AuBe5-type UPt5: theory against experiment

Lattice constant a: calculated: DFT (PBEsol) 7.383 Å | experiment: 7.421 Å (AuBe5 type)
Band gap: calculated: HISS 0.00 eV; r2SCAN meta-GGA 0.00 eV; WC 0.00 eV; DFT (PBEsol) 0.00 eV; HSE06 hybrid DFT 0.00 eV; r2SCAN-L 0.00 eV; rVV10 0.00 eV | experiment: 0 eV (AuBe5 type, C15b, a metal, no gap)